DFT results

At the r2SCAN+U level, orthorhombic Cr₃Rh₂O₁₂ (Pbcn, orthorhombic) shows a ΔE_f of -1.43 eV/atom.